First-principles data

MgPb2S2Se [P-3m1], (11-20) surface, 8.1 Å film / LDA / computed band gap: 1.6 eV
CaLaPd2As2 [P-3m1, no. 164], (11-20)-oriented surface, 6.4 Å film / r²SCAN / computed band gap: 0.0 eV
WPt3 [Pmmn], (100) surface, 9.1 Å film / HSE06 / computed band gap: 0.0 eV
Na2CdSiSe4 [I-4, no. 82], (100)-oriented surface, 10.0 Å film / HSEsol / computed band gap: 2.9 eV
FeCoPd4Ni5 [Cm, no. 8] / r²SCAN / computed band gap: 0.0 eV
Co2Ag2Cu [R3m, no. 160], (11-20)-oriented surface, 4.0 Å film / r²SCAN / computed band gap: 0.0 eV
Ta10Ge7 [P-31m], (10-11) surface, 8.4 Å film / HSE06 / computed band gap: 0.0 eV
CdSn4Te5 [I4, no. 79], (110)-oriented surface, 13.9 Å film / HSE06 (remark: doubtful) / computed band gap: 0.3 eV
Co3Si [Cmcm, no. 63], (010)-oriented surface, 7.3 Å film / PBEsol+DMFT / computed band gap: 0.0 eV [experimental value: bulk Co3Si (phase not stated): band gap = 0 eV (metallic, no gap)]
Fr2NiCl6 [Fm-3m], (110) surface, 14.5 Å film / r²SCAN / computed band gap: 0.9 eV
ScPd4Au3 [I4/mmm, no. 139], (100)-oriented surface, 4.1 Å film / HISS / computed band gap: 0.0 eV
AuZn5 [P21/m], (100) surface, 7.7 Å film / HSEsol / computed band gap: 0.0 eV
Ni2AuGa [Pmma] / TM / computed band gap: 0.0 eV
Zr4VN4 [I4/m], (110) surface, 9.8 Å film / rev-vdW-DF2 / computed band gap: 0.0 eV
MgSbSe2I [C2/m], (010) surface, 6.1 Å film / HSE06 / computed band gap: 1.2 eV
CoPt2Al4 [R-3m], (0001) surface, 20.3 Å film / HSE06 / computed band gap: 0.0 eV
rutile CrO2 [P4_2/mnm, no. 136] / rev-vdW-DF2+U / computed band gap: 0.0 eV
Ba3Sc2Bi4 [C2/m] / MS0 / computed band gap: 0.5 eV
Zr3Ni4Si2 [P-62m] / HSE06 / computed band gap: 0.0 eV
CdZr3 [Fmmm, no. 69] / r²SCAN / computed band gap: 0.0 eV
Au2Ga5, (001)-oriented slab, about 10 Å thick (on the ordered crystal's own axes), with Cu for the outermost Au / HISS / computed band gap: 0.0 eV
KAu2AsSe4 [I222, no. 23] / PBEsol (remark: doubtful: the gap is so narrow that the bands may be crossed or inverted) / computed band gap: 0.1 eV
Sb2OS2 [P4/nmm, no. 129] / r2SCAN+D4 / computed band gap: 0.3 eV
cubic K2GeF6, (111)-oriented surface, 14.2 Å film / r2SCAN+rVV10 / computed band gap: 7.5 eV
Ti6In2N [Fm-3m] / HSE06 / computed band gap: 0.0 eV
Ru3Al2Ge [P2/m, no. 10] / LDA / computed band gap: 0.0 eV
Cs4Cu3NiAs4 [P1, no. 1] / HSE06 / computed band gap: 0.0 eV
CsVS2 [C2/c], (001) surface, 10.3 Å film / MS1 / computed band gap: 0.9 eV
ZrAu [P4/nmm, no. 129], (100)-oriented surface, 12.3 Å film / r²SCAN / computed band gap: 0.0 eV
NbAu2Zn3 [P4/mmm, no. 123], (101)-oriented surface, 8.3 Å film / PBEsol / computed band gap: 0.0 eV
GeHfBr6 [C2/m, no. 12] / sX-LDA / computed band gap: 2.7 eV
Ta3Nb2Au [P4/mmm, no. 123] / PBEsol / computed band gap: 0.0 eV